compound	symmetry	system	method	result
orthorhombic ordered Sn0.5Ge0.5N	Ima2, No. 46	(010) surface plane, 7.7 Å thick film	DFT-PBEsol	E_surf 1.17 J m-2
trigonal AlZrN2	P-3m1, No. 164	carbon atom occupying a nitrogen lattice site, C doping level: 25%	DFT-PBE	electronic DOS in a window of about ±0.4 eV centered on the Fermi energy 0.214 states/eV per atom